crystal & symmetry & case & method & remark & result \\
\hline
InZr3 & I4/mmm, tetragonal & neutral In(Zr) (site 1 of 2), supercell size: 36 atoms, chemical potential limit: Zr-rich & HSE & doubtful: it includes the strain energy of another functional's geometry & formation energy 0.95 eV \\
Mg3Pb5S8 & Amm2, orthorhombic & neutral Va(S) (site 2 of 6), 32 atoms per supercell & r²SCAN & - & calculated max. energy gap near EF 0.835 eV; calculated E_LUMO − E_HOMO 0.835 eV \\
SrNi2P2 & I4/mmm & (100) surface, 3.9 Å film & HISS & doubtful: it includes the strain energy of another functional's geometry & surface energy 0.73 J/m² \\
GdSn2Zn & P4/nmm, tetragonal & - & HSE & - & calculated energy gap 0.00 eV \\
Nb8Pt & Fmmm & - & r2SCAN+SOC & - & near-Fermi-level density of states (DOS, window half-width ≈ 0.4 eV) 0.855 states/eV per atom \\
Cd4MgZnS6 & P1 & - & PET-OMat-S (machine-learned potential) & - & atomic volume 24.5 Å³ per atom \\
Al4N3P & Pm & neutral N vacancy (site 2 of 3), 32-atom cell & HSE & doubtful & calculated max. energy gap near EF 0.545 eV; cell spin magnetic moment 0.500 μ_B; largest on-site spin moment 0.063 μ_B \\
AlSb3Zr5 & P63/mcm, hexagonal & neutral Va(Al), 36-site supercell, all Δμ = 0 relative to the elemental phases & r2SCAN-L & doubtful: it includes the strain energy of another functional's geometry & formation energy 1.24 eV \\
CrFe5Pd2 & I4/mmm, tetragonal & - & GGA-PBEsol & doubtful & a-axis length 3.641 Å; cell parameter along the c axis 14.27 Å; density 9.553 g/cm3; average nearest-neighbor distance 2.482 Å; average distance between Cr and its 12 nearest neighbours 2.493 Å \\
CaIn2Ga2 & I4/mmm & - & HSE & doubtful: it includes the strain energy of another functional's geometry & heat of formation -0.30 eV atom⁻¹ \\
B2Nb3 & P4/mbm, tetragonal & Pb(Nb) (12-fold site), dopant: Pb, 8.33% & GAM & - & near-Fermi-level density of states (DOS, window half-width ≈ 0.4 eV) 0.372 states/eV per atom \\
ordered Cs2Te2.5Se0.5 & Cm, monoclinic & - & WC & doubtful: it includes the strain energy of another functional's geometry & heat of formation -0.72 eV atom⁻¹ \\
Ag2Ge2LaSr & P-3m1, trigonal & - & GGA-PBEsol & - & atomic volume 23.8 Å³ per atom \\
AgO2STl5 & P4/mmm, tetragonal & - & MS0 & - & atomic volume 28.1 Å³ per atom \\
CaNi2Ga2 & - & (100) film, about 8 Å thick & vdW-DF3-opt2 & - & near-Fermi-level density of states (DOS, window half-width ≈ 0.2 eV) 0.570 states/eV per atom \\
In2NbSe6Ta2 & R32, rhombohedral & - & MACE-MPA-0 (machine-learned potential) & - & atomic volume 24.3 Å³ per atom \\
Ti3Pd5 & P4/mmm & As substituting for Ti (next to 10 Pd and 4 Ti), 16.7% As & HSE & - & near-Fermi-level density of states (DOS, window half-width ≈ 0.4 eV) 0.494 states/eV per atom \\
GaNbZn & P4/nmm, tetragonal & (100) surface, film thickness 5.5 Å & r²SCAN & doubtful & near-Fermi-level density of states (DOS, window half-width ≈ 0.2 eV) 0.601 states/eV per atom \\
Ca2H6Ru & Fm-3m, cubic & (111) surface, film thickness 12.3 Å & HSE12s & - & calculated lowest direct band-gap energy E_dir 4.120 eV \\
Au3Sb2Sn2 & C2/m, monoclinic & (110) surface, film thickness 12.1 Å & HSE & - & E_vac − EF 4.52 eV \\
O3SiZn & Ibam, orthorhombic & Ni(Si), on 1 of 8 sublattice sites & AM05 & doubtful: it includes the strain energy of another functional's geometry & ΔE_sub 8.41 eV \\
ZnCrPO5 & P-1 & neutral O vacancy (site 1 of 3), 32-atom cell, from the pure elements & GGA-PBEsol & - & formation energy 4.25 eV \\
C12Hf3Si6WZr2 & P31m, trigonal & - & SCAN+rVV10 & - & reflectivity at 589 nm 29.07 %; real part of the complex refractive index at 589 nm 3.051; extinction coefficient κ (λ = 589 nm) 0.891; real part of the complex refractive index at 193 nm 2.692; extinction coefficient κ (λ = 193 nm) 2.194 \\
ordered Nb3Al0.5Ga0.5 & Pm-3, cubic & - & r²SCAN & - & atomic volume 17.3 Å³ per atom \\